DFT results

CuBO2 (space group I-42d), In atom occupying a B lattice site, site fraction 1/10 by DFT (PBEsol) => energy of substitution 3.33 eV
Ca2Pt3Sn (space group R-3m), Pd atom occupying a Pt lattice site, site fraction 1/12 by r2SCAN meta-GGA (remark: doubtful: it includes the strain energy of another functional's geometry) => energy of substitution 0.32 eV